Calculated properties

According to r2SCAN, Mg6AuZn2 (P-3m1) has a unscreened plasma energy of free electrons of 6.70 eV, a least unscreened plasma energy over polarisations of 6.02 eV, a lowest plasmon of 11.35 eV, a plasmonic quality −ε1/ε2 at 633 nm of 2.0, a sunlight absorbed by an opaque piece of 15 % and a daylight through a 10 nm film of 20 %.

According to r2SCAN, Mn2CuAl3 (P4/mmm) has an electrons per atom (filled shells, Mn 3d) of 5.8, a band centre from the Fermi level (filled shells, Mn 3d) of -2.39 eV, an electrons per atom (filled shells, Cu 3d) of 9.7, a band centre from the Fermi level (filled shells, Cu 3d) of -4.21 eV, an electrons per atom (filled shells, Al 3p) of 2.5 and a band centre from the Fermi level (filled shells, Al 3p) of -4.04 eV.

According to r2SCAN, ScNiPd (C2/m) has a width of hyperbolic range of 0.00 eV and a mean interband ε2 from 800 to 2500 nm of 32.

According to HSE06, Co2P2O7·2H2O (P2_1/c) has a computed band gap of 4.9 eV.

At the r2SCAN level, TaGaAl (Cmcm) shows an electrons per atom (filled shells, Al 3p) of 2.1 and a band centre from the Fermi level (filled shells, Al 3p) of -3.70 eV.

According to r²SCAN+rVV10, Cs2CuAuBr2Cl4 (I4/mmm) has a nearest neighbours (Cu–Br) of 2.30 Å, a nearest neighbours (Au–Cl) of 2.37 Å and a nearest neighbours (Cs–Br) of 3.63 Å.

According to r2SCAN, Ca2RuOsO6 (P2_1/m) has a computed band gap of 0.0 eV.

According to r²SCAN+U shifted to the HSE06 gap, Rb3ZnNi2F9 (P-3m1) has a refractive index at long wavelengths of 1.54, an electronic permittivity of 2.39, a refractive index at 589 nm of 1.55, a birefringence at long wavelengths of 0.001, a birefringence at 589 nm of 0.001 and a Abbe number of 75.

At the r2SCAN level, Nb2MnRh9 (P4/mmm) shows a resistivity times mean free path along worst axis of 13.4 ×10⁻¹⁶ Ω m² and a spin polarisation of current of -12 %.

According to r2SCAN, MnFeCoAl (F-43m) has an interband ε2 (3 eV) of 19 and an interband ε2 (5 eV) of 6.9.

According to r2SCAN, YNi2In5 (Immm) has a resistivity times mean free path along worst axis of 20.3 ×10⁻¹⁶ Ω m².

At the r2SCAN level, PdAg2Sn4 (C2/m) (remark: metallic, and in good metals electrons carry most of the heat) shows a bulk over shear modulus of 2.97, a longitudinal sound speed of 3.56 km/s, a transverse sound speed of 1.72 km/s, a mean sound speed of 1.93 km/s, a Debye temperature of 204 K and a minimum lattice thermal conductivity of 0.49 W/(m K).